DFT results

Within r²SCAN, tetragonal La2CaAl (space group P4mm) (remark: doubtful) is found to have a D(E) averaged from about 0.2 eV below to about 0.2 eV above E_F of 0.920 states/eV per atom.
trigonal Ta4NbTiC3 (space group P3m1) was studied in r²SCAN+SOC, where its average volume per atom equals 13.7 A^3/atom.